- Si(100)-(2×1), with one H on each dimer atom, etch step (*Si)2(*SiH)SiH + HBr(g) → (*Si)2(*SiH)SiBr + H2(g) (HBr replacing H), 1.18 nm² cell: ωB97M-V//r2SCAN+rVV10 with a CCSD(T) cluster correction (remark: not checked against measurements) pre-reaction adsorption energy, negative for a bound state -0.19 eV, E_rxn, isolated reactants to isolated products -0.87 eV, E(adsorbed products) − E(separated reactants) -0.92 eV, reaction energy of the product desorption step 0.05 eV
- cobalt–nickel neutral-atom pair in isolation, lowest state identified, spin-unrestricted SCF: scalar-relativistic Hartree-Fock (remark: unlike r2SCAN's) net number of unpaired spins at a separation of 1.3 Å 5, net number of unpaired spins at a separation of 1.4 Å 5, net number of unpaired spins at a separation of 1.5 Å 5, net number of unpaired spins at a separation of 1.6 Å 5, net number of unpaired spins at a separation of 1.8 Å 5, net number of unpaired spins at a separation of 2 Å 5